Calculations on one impact of a neutral 25 eV Ar atom on monolayer of MoS2 (incident along the normal, on a line that passes 0.98 Å from S at the top and 1.12 Å from Mo 1.6 Å below the top, slab at 0 K, depths below the host's highest atom, negative above it) with r2SCAN molecular dynamics (remark: one trajectory, not a mean) yield a slab KE at t = 703.7 fs of 6.08 eV.
Calculations on one impact of a neutral 50 eV Ar atom on bare m-HfO₂(-111) surface (incident along the normal, aimed at a point 0.1 Å from the highest atom, which is O, on a line that passes 0.10 Å from O at the top and 1.82 Å from Hf 0.9 Å below the top, slab at 0 K, depths below the host's highest atom, negative above it) with r2SCAN molecular dynamics (remark: one trajectory, not a mean) yield a slab KE at t = 230.4 fs of 21.39 eV and a slab KE at t = 272.3 fs of 16.87 eV.
Calculations on one impact of a neutral 15 eV He atom on clean (100) surface of tungsten (target at 0 K, bombarded at normal incidence, line of incidence 0.53 Å from W in the surface plane and 1.73 Å from W 1.5 Å beneath it, depth zero at the highest host atom, negative on the vacuum side) with r2SCAN molecular dynamics (remark: one trajectory, not a mean) yield a slab KE at t = 14.3 fs of 0.78 eV, a slab KE at t = 16.9 fs of 0.79 eV, a slab KE at t = 22 fs of 0.76 eV, a slab KE at t = 24.5 fs of 0.74 eV, a slab KE at t = 27 fs of 0.70 eV and a slab KE at t = 32 fs of 0.62 eV.
With r2SCAN molecular dynamics, we obtain for one impact of a neutral 25 eV He atom on clean Si(100) surface with the p(2×2) buckled-dimer reconstruction (target at 0 K, bombarded at normal incidence, line of incidence 1.79 Å from Si in the surface plane and 0.84 Å from Si 1.4 Å beneath it, depth zero at the highest host atom, negative on the vacuum side) (remark: one trajectory, not a mean) a slab KE at t = 453.6 fs of 5.28 eV.
Calculations on one impact of a neutral 30 eV Ar atom on graphite (0001) (launched straight down at a 0 K slab, toward a spot 0.1 Å from the middle of the widest space between top atoms, on a line 1.32 Å from one top C and 1.36 Å from a second, depths counted down from the highest host atom, negative values lying above it) with r2SCAN molecular dynamics (remark: one trajectory, not a mean) yield a slab KE at t = 64.2 fs of 14.42 eV, a slab KE at t = 82.4 fs of 14.50 eV, a slab KE at t = 98 fs of 8.03 eV, a slab KE at t = 138.9 fs of 13.91 eV and a slab KE at t = 180.5 fs of 8.61 eV.
With r2SCAN molecular dynamics, we obtain for one impact of a neutral 25 eV Ar atom on (2×1)-reconstructed Si₀.₅Ge₀.₅(100) surface with every dimer atom capped by a single Cl (incident along the normal, aimed at a point 0.1 Å from the middle of the widest gap between the top atoms, on a line that passes 1.85 Å from Ge 1.2 Å below the top and 0.23 Å from Ge 2.5 Å below the top, slab at 0 K, depths below the host's highest atom, negative above it) (remark: one trajectory, not a mean) a slab KE at t = 237.8 fs of 3.56 eV, a slab KE at t = 279.8 fs of 4.76 eV and a slab KE at t = 363.8 fs of 3.83 eV.
Calculations on one impact of a neutral 25 eV O atom on clean (111) surface of copper (0° off normal, aimed 0.1 Å from the uppermost Cu, initial line of flight 0.10 Å from top Cu and 1.36 Å from Cu at depth 2.1 Å, T_sub = 0 K, depth w.r.t. the uppermost host atom (+ below, − above)) with r2SCAN molecular dynamics (remark: one trajectory, not a mean) yield a slab KE at t = 24.8 fs of 12.05 eV, a slab KE at t = 67.4 fs of 7.31 eV and a slab KE at t = 153.7 fs of 4.52 eV.
With r2SCAN molecular dynamics, we obtain for one impact of a neutral 6.8 eV Xe atom on clean (111) surface of platinum (projectile launched 30° from the normal, aimed to miss one top-layer platinum atom by 0.97 Å and another by 1.60 Å, 0 K substrate, depths taken from the highest host atom, negative above it) (remark: one trajectory, not a mean) a slab KE at t = 129.1 fs of 1.92 eV, a slab KE at t = 165.1 fs of 1.93 eV, a slab KE at t = 195.1 fs of 1.38 eV, a slab KE at t = 225.1 fs of 1.62 eV, a slab KE at t = 285.1 fs of 1.77 eV and a slab KE at t = 315.1 fs of 1.92 eV.
Calculations on one impact of a neutral 25 eV Ne atom on GaN(0001), with three Cl for every four top Ga atoms (normal incidence, impact parameters 1.42 Å to Cl (1.8 Å above the surface) and 0.16 Å to Ga (0.1 Å below), slab at 0 K, depth measured from the topmost host atom, positive inward) with r2SCAN molecular dynamics (remark: one trajectory, not a mean) yield a slab KE at t = 28.7 fs of 4.15 eV, a slab KE at t = 33.6 fs of 6.06 eV, a slab KE at t = 44.5 fs of 7.26 eV, a slab KE at t = 68.6 fs of 6.88 eV, a slab KE at t = 91.6 fs of 5.75 eV and a slab KE at t = 105.5 fs of 5.12 eV.
Calculations on one impact of a neutral 25 eV Ar atom on amorphous Si₃N₄ bearing fluorine and NH in a rearranged geometry (incidence along the surface normal, impact parameter 0.33 Å with respect to H at 1.0 Å depth and 0.78 Å with respect to N at 1.8 Å depth, surface temperature 0 K, depth counted downward from the top host atom) with r2SCAN molecular dynamics (remark: the total energy wasn't well conserved; one trajectory, not a mean; a learned potential made the glass) yield a slab KE at t = 37.5 fs of 8.11 eV, a slab KE at t = 49.7 fs of 10.99 eV, a slab KE at t = 82 fs of 7.87 eV, a slab KE at t = 161.3 fs of 9.21 eV, a slab KE at t = 227.8 fs of 8.93 eV and a slab KE at t = 271.7 fs of 8.08 eV.